AsP7S12 (P1) | r²SCAN+D3(BJ) | mean electron effective mass: 1.38 m_e
LaPtGe2Sn (I4mm) | hybrid DFT (HSE06) | formation energy: -0.78 eV/atom
La$_2$Co$_5$NiCu$_4$ (Cmmm, no. 65) | hybrid DFT (HSE06) | spin polarisation near the Fermi level: 11.23 % | largest spin moment on one atom: 1.897 μB
MgCdHgTe$_3$ (Cm, no. 8) | hybrid DFT (HSE06) | theoretical band gap: 1.49 eV